Simulation summary

1. clean GaAs(111)B-2×2, reaction Zn(C2H5)2(g) → ZnC2H5* + C2H5* (dissociative adsorption) at two atoms of one trimer (bare As and bare As), 1.66 nm² cell: r2SCAN+rVV10 transition-state interatomic distance of the Zn–As bond made in the reaction 3.15 angstrom, transition-state interatomic distance of the C–As bond made in the reaction 2.35 angstrom, d(Zn–C) at the TS (bond cleaved) 2.25 angstrom, lower bound on the imaginary mode frequency at the first-order saddle point 146 cm^-1